Calculations on HF-assisted aqueous H2O2 oxidation of Si-H in the Si(SiH3)2(OH)-H model cluster of silicon (3 further explicit waters, etchant at 1 mol/L, its parts already together, multistep oxidation) with PBE0-D3(BJ)/SMD//B3LYP-D4 (remark: this method missed its lab check; in ωB97M-V/SMD it lies below a neighboring minimum, so is no barrier from that side) yield a Gibbs energy of activation for TS1 measured from the separated reactants (Si-O formation and H transfer, 25 °C) of 68.3 kJ mol⁻¹. Calculations on the aqueous SiF3-Ge(SiH3)3 + OH⁻ reaction (Si–Ge cleavage, SiGe cluster model) (3 further explicit waters, etchant at 1 mol/L, associative path) with PBE0-D3(BJ)/SMD//B3LYP-D4 (remark: this method missed its lab check; no saddle was found, so a constrained structure stands in for it) yield a Gibbs energy of activation for TS1 measured from the separated reactants (Si-O formation and H transfer, 25 °C) of 38.2 kJ mol⁻¹.